Within DFT (r2SCAN), a Zn atom (neighbours O at 1.91, 1.96, 1.99 and 2.05 Å; nearest metal Ga at 3.03 Å; 5.43 Å from the defect) at an O vacancy (charge +1; the missing O was bonded to 2 In and 1 Zn; nearest metals In at 2.1 Å, Zn at 2.5 Å, In at 2.5 Å, Ga at 3.1 Å and Ga at 3.6 Å) in InGaZnO₄ in a low-density amorphous state at 4.75 g/cm³ (remark: not checked against measurements; a learned potential made the glass; the isotropic part lacks core polarization; this form is never the stable one in HSE06) is found to have a zinc-67 isotropic hyperfine constant of 11.8 MHz, a ⁶⁷Zn hyperfine tensor eigenvalue closest to zero of 11.0 MHz, a zinc-67 principal hyperfine parameter A of intermediate magnitude of 11.3 MHz and a ⁶⁷Zn hyperfine coupling A_zz (largest-magnitude principal value) of 13.1 MHz.